Computed values

At the PBEsol+U+V (U and V by linear response) level, cesium manganate(VI) (space group Pnma) (element: Mn) shows a maximum atomic moment m$_{max}$ within PBEsol+U+V of 0.76 μ_B.